monoclinic HfO2 (P21/c), Cr on Hf's site, charge -2, spin 2, about C1 symmetry, nucleus: O with 2 Hf at 1.99 to 2.07 Å and 1 Cr at 2.00 Å, 2.0 Å from the atom with the most spin by PBEsol on HSE06 geometries (remark: the sign means little, as η is near 1) => ¹⁷O quadrupole coupling constant 0.57 MHz